Within LAK, TaSiC2 (#115) is found to have a volume per atom of 12.5 A^3/atom.

monoclinic GaAlO3 (#12) (strained +4.5% in shear between [001] and [010]) was studied in GGA-PBEsol, where its direction-averaged hole mass m_h (harmonic mean) equals 4.016 m₀.

KScTi2O6 (#123) (constrained to the KScNb2O6 lattice) was studied in r2SCAN meta-GGA, where its theoretical VBM–CBM gap equals 1.66 eV.

Within SevenNet-l3i5 (machine-learned potential), NbAs (I41md) is found to have a lowest zone-center optical phonon frequency (negative if imaginary) of 129.0 cm⁻¹.

Within PBE+U, Rb4Fe3O6 (#12) is found to have a magnetic moment of 0.00 Bohr magnetons per atom.

Within PET-MAD-S 1.6 (machine-learned potential), HgSnSeTe (P4/mmm) is found to have a Hill shear modulus of 21.73 GPa, a polycrystalline Young's modulus (Hill) of 57.04 GPa, an elastic modulus C11 of 94.52 GPa, an elastic modulus C12 of 49.70 GPa, an elastic modulus C13 of 26.43 GPa and an elastic modulus C33 of 72.75 GPa.

ordered W0.5Mo0.5Co3 (#123) was studied in RPBE (remark: doubtful: it includes the strain energy of another functional's geometry), where its E_form equals 0.01 eV/atom.

Within GGA-PBEsol, cubic perovskite PbSnO3 (uniaxial [001] strain of +2%, laterally clamped) is found to have a strain-induced change in total energy of 4.237 meV atom⁻¹ and a σ (uniaxial, tension positive) of 5.290 GPa.

Within HSE06 hybrid DFT, antifluorite Mg2Ge (#225) (under an applied pressure of 2 GPa) is found to have a theoretical VBM–CBM gap of 0.50 eV. As measured, Mg2Ge (Fm-3m) at ambient pressure has a band gap of 0.57 eV.

ordered W0.8Mo0.2 (#69) (-0.5% (100) biaxial strain) was studied in EAM (force field), where its volume per atom equals 15.7 A^3/atom.

As4O4SeTe (C2/m) was studied in optB88-vdW (remark: doubtful: the gap is so narrow that the bands may be crossed or inverted), where its theoretical direct band gap equals 0.187 eV.

Within PW91, Sc5In2N7 (#12) (-1.5% (001) biaxial strain) is found to have an electron effective mass of 0.39 m₀.

VNi3Si8 (#65) was studied in GGA-PBEsol, where its D_calc equals 4.636 g/cm3, its mean NN distance equals 2.337 angstrom, its lattice parameter a equals 7.758 angstrom, its lattice parameter b equals 11.29 angstrom, its lattice constant c equals 3.694 angstrom and its avg. NN distance at the V site (8 neighbors) equals 2.411 angstrom.

Within GGA-PBEsol, ordered Sn0.5Si0.5Se2 (#5) (-3% (010) biaxial strain) is found to have a theoretical direct band gap of 0.856 eV.

Within revPBE, TiCoNiAl (#47) is found to have a lowest zone-center optical phonon frequency (negative if imaginary) of 91.87 cm⁻¹.

Within r²SCAN+D3(BJ), Cu2SeBr2 (#47) (under an applied pressure of 2 GPa) is found to have a density of electronic states g(E) within roughly 0.2 eV on either side of the Fermi level of 0.750 states/eV per atom.